DFT results

transition-state theory on r2SCAN-D4//PBE0-D3(BJ) run on gas-phase reaction GaH2(CF3) → GaH + CHF3 (remark: not checked against measurements) finished: log10 of the high-pressure rate constant in s⁻¹ (200 °C) = -11.2, log10 of the high-pressure rate constant in s⁻¹ (300 °C) = -6.9, log10 of the high-pressure rate constant in s⁻¹ (400 °C) = -3.8
transition-state theory on r2SCAN-D4//PBE0-D3(BJ) run on gas-phase reaction TiH(OMe)3 → Ti(OMe)2 + MeOH (remark: not checked against measurements; the saddle lies below the separated products; the program warned about an electronic state; the products need a change of spin) finished: log10 of the high-pressure rate constant in s⁻¹ (200 °C) = -13.3, log10 of the high-pressure rate constant in s⁻¹ (300 °C) = -8.3, log10 of the high-pressure rate constant in s⁻¹ (400 °C) = -5.0
transition-state theory on ωB97M(2)//ωB97M-V run on gas-phase reaction Mo(OEt)4 → MoH(OEt)3 + MeCHO (remark: not checked against measurements; the saddle lies below the separated products) finished: log10 of the high-pressure rate constant in s⁻¹ (200 °C) = -1.0, log10 of the high-pressure rate constant in s⁻¹ (300 °C) = 1.5, log10 of the high-pressure rate constant in s⁻¹ (400 °C) = 3.2
transition-state theory on ωB97M(2)//PBE0-D3(BJ) run on gas-phase reaction Al(iPr)3 → AlH(iPr)2 + propene (remark: not checked against measurements) finished: log10 of the high-pressure rate constant in s⁻¹ (200 °C) = -1.4, log10 of the high-pressure rate constant in s⁻¹ (300 °C) = 1.1, log10 of the high-pressure rate constant in s⁻¹ (400 °C) = 2.8
transition-state theory on ωB97M-V//PBE0-D3(BJ) run on gas-phase reaction MoCpEt(CO)3 → MoCpH(CO)3 + C2H4 (remark: not checked against measurements) finished: log10 of the high-pressure rate constant in s⁻¹ (200 °C) = -9.1, log10 of the high-pressure rate constant in s⁻¹ (300 °C) = -5.1, log10 of the high-pressure rate constant in s⁻¹ (400 °C) = -2.2
transition-state theory on r2SCAN-D4//PBE0-D3(BJ) run on the gas-phase reaction SiCl3(StBu) → SiCl3(SH) + Me2C=CH2 (remark: not checked against measurements) finished: log10 of the high-pressure rate constant in s⁻¹ (200 °C) = -3.1, log10 of the high-pressure rate constant in s⁻¹ (300 °C) = -0.1, log10 of the high-pressure rate constant in s⁻¹ (400 °C) = 2.1
transition-state theory on CCSD(T)//PBE0-D3(BJ) run on gas-phase reaction Ta(tBu)Cl4 → TaHCl4 + Me2C=CH2 (remark: not checked against measurements; the saddle lies below the separated products) finished: log10 of the high-pressure rate constant in s⁻¹ (200 °C) = 2.1, log10 of the high-pressure rate constant in s⁻¹ (300 °C) = 3.9, log10 of the high-pressure rate constant in s⁻¹ (400 °C) = 5.2
transition-state theory on ωB97M(2)//PBE0-D3(BJ) run on gas-phase reaction Ti(NiPr2)(OMe)3 → TiH(OMe)3 + iPrN=CMe2 (remark: not checked against measurements) finished: log10 of the high-pressure rate constant in s⁻¹ (200 °C) = -7.0, log10 of the high-pressure rate constant in s⁻¹ (300 °C) = -3.5, log10 of the high-pressure rate constant in s⁻¹ (400 °C) = -1.0
transition-state theory on ωB97M-V//PBE0-D3(BJ) run on the gas-phase reaction Sb(OtBu)3 → Sb(OH)(OtBu)2 + Me2C=CH2 (remark: not checked against measurements) finished: log10 of the high-pressure rate constant in s⁻¹ (200 °C) = -11.3, log10 of the high-pressure rate constant in s⁻¹ (300 °C) = -6.9, log10 of the high-pressure rate constant in s⁻¹ (400 °C) = -3.7
transition-state theory on ωB97M-V//PBE0-D3(BJ) run on gas-phase reaction SnH3(OMe) → SnH4 + HCHO (remark: not checked against measurements) finished: log10 of the high-pressure rate constant in s⁻¹ (200 °C) = -12.5, log10 of the high-pressure rate constant in s⁻¹ (300 °C) = -8.0, log10 of the high-pressure rate constant in s⁻¹ (400 °C) = -4.9
transition-state theory on ωB97M(2)//PBE0-D3(BJ) run on gas-phase reaction AsH2Et → AsH + C2H6 (remark: not checked against measurements; the products need a change of spin) finished: log10 of the high-pressure rate constant in s⁻¹ (200 °C) = -9.1, log10 of the high-pressure rate constant in s⁻¹ (300 °C) = -5.1, log10 of the high-pressure rate constant in s⁻¹ (400 °C) = -2.3
transition-state theory on ωB97M(2)//PBE0-D3(BJ) run on gas-phase reaction AlMe2(NiPr2) → AlMe2(NHiPr) + propene (remark: not checked against measurements) finished: log10 of the high-pressure rate constant in s⁻¹ (200 °C) = -18.1, log10 of the high-pressure rate constant in s⁻¹ (300 °C) = -12.6, log10 of the high-pressure rate constant in s⁻¹ (400 °C) = -8.7
transition-state theory on ωB97M(2)//PBE0-D3(BJ) run on the gas-phase reaction TiCp(OiPr)3 → TiCpH(OiPr)2 + Me2CO (remark: not checked against measurements) finished: log10 of the high-pressure rate constant in s⁻¹ (200 °C) = -10.2, log10 of the high-pressure rate constant in s⁻¹ (300 °C) = -6.1, log10 of the high-pressure rate constant in s⁻¹ (400 °C) = -3.3
transition-state theory on PBE0-D3(BJ) run on gas-phase reaction InH2(vinyl) → InH3 + C2H2 (remark: not checked against measurements) finished: log10 of the high-pressure rate constant in s⁻¹ (200 °C) = -10.7, log10 of the high-pressure rate constant in s⁻¹ (300 °C) = -6.5, log10 of the high-pressure rate constant in s⁻¹ (400 °C) = -3.5
transition-state theory on r2SCAN-D4//PBE0-D3(BJ) run on gas-phase reaction W(OiPr)6 → WH(OiPr)5 + Me2CO (remark: not checked against measurements) finished: log10 of the high-pressure rate constant in s⁻¹ (200 °C) = -9.8, log10 of the high-pressure rate constant in s⁻¹ (300 °C) = -5.6, log10 of the high-pressure rate constant in s⁻¹ (400 °C) = -2.7
transition-state theory on CCSD(T)//PBE0-D3(BJ) run on gas-phase reaction SiH3(NEtMe) → SiH3(NHMe) + C2H4 (remark: not checked against measurements) finished: log10 of the high-pressure rate constant in s⁻¹ (200 °C) = -18.9, log10 of the high-pressure rate constant in s⁻¹ (300 °C) = -13.2, log10 of the high-pressure rate constant in s⁻¹ (400 °C) = -9.3